Cu$_{4}$MgP$_{2}$ (space group P4$_{2}$/mnm); r²SCAN; enthalpy of formation -0.3 eV atom⁻¹
Br$_{2}$HLa (space group P6$_{3}$/mmc), 2D sheet, 1L; rev-vdW-DF2; enthalpy of formation -1.8 eV atom⁻¹